DFT results

HSE06 run on TiPdAl (P63/mmc), (10-10) surface, 3.8 Å thin film finished: workfunction = 4.5 eV
r²SCAN run on CoPt2 (P-62m), (10-10) surface, 6.3 Å film finished: workfunction = 5.2 eV
r2SCAN+rVV10 run on Cu2AsSe2S (Cmc21), (010) surface, 3.7 Å thin film finished: workfunction = 5.6 eV
PBEsol run on CaRhNiSi2 (I-4m2), (100) surface, 5.9 Å thin film finished: workfunction = 4.1 eV
r²SCAN run on V5MoMn4 (P4/mmm), (110) surface, 8.1 Å thin film finished: workfunction = 4.8 eV
HSE06 run on SnGe7C2 (I-4m2), (100) surface, 7.4 Å film finished: workfunction = 4.6 eV
vdW-DF run on LaAuAs (P63/mmc), (11-20) surface, 4.4 Å thin film finished: workfunction = 3.5 eV
r2SCAN+SOC run on LaIr4B4 (P42/n), (001) surface, 4.0 Å thin film finished: workfunction = 4.6 eV
PBEsol run on SrNi2In2, film with its surfaces parallel to the (001) planes, film thickness ~10 Å, plane indexed on the ordered lattice finished: workfunction = 4.0 eV
r²SCAN run on CoNi2, (0001) film, about 12 Å thick ({111} on the underlying cubic axes), with Pt for the outermost Ni finished: workfunction = 5.0 eV
r2SCAN+SOC run on HfZr4C4 (I4/m), (001) surface, 9.3 Å film finished: workfunction = 3.6 eV
PBEsol run on Ba2Pt, film with its surfaces parallel to the (11-20) planes, thickness of about 9 Å, with substitution of the outermost Pt by Co finished: workfunction = 2.2 eV
r²SCAN run on MgYRh (Pnma), (001) surface, 12.7 Å thin film finished: workfunction = 3.1 eV
HSE06 run on Sr2Pt2In (C2/c), (010) surface, 11.9 Å film finished: workfunction = 3.0 eV
r²SCAN run on SiC (Amm2), (010) surface, 6.3 Å thin film finished: workfunction = 4.5 eV; vs measured: SiC (phase not stated): work function = 4.4 eV
PBEsol run on Fe4Ni5, (100) film, about 11 Å thick ({110} on the underlying cubic axes), with Mn for the outermost Fe finished: workfunction = 4.4 eV
TM run on IrAsTe (Pmn21), (100) surface, 9.8 Å film finished: workfunction = 4.9 eV
HSE06 run on MnAu2Sn6 (Immm), (001) surface, 7.1 Å thin film (remark: doubtful) finished: workfunction = 4.6 eV
optB86b-vdW run on MoCu (P4/mmm), (110) surface, 9.1 Å film finished: workfunction = 4.5 eV
PBEsol run on AgAuPdSn (P3m1), (11-20) surface, 6.2 Å thin film finished: workfunction = 4.5 eV
r²SCAN run on NiAu4 (I4/m), (110) surface, 8.9 Å film finished: workfunction = 5.1 eV
r2SCAN+rVV10 run on Ta5Ni8 (R-3m), (10-11) surface, 12.2 Å thin film finished: workfunction = 4.7 eV
PBEsol run on MoNi2Si3 (R3m), (11-20) surface, 7.5 Å thin film finished: workfunction = 4.7 eV
HSE06 run on Mg4ZnSn3 (P4/mmm), (110) surface, 11.3 Å thin film finished: workfunction = 3.9 eV